Q: What does r2SCAN+U give for AcMo3B4O12 (R32)?
A: The in-plane (ab) electron effective mass is 8.2 m0 and the electron effective mass m_e* along the c direction is 18 m0.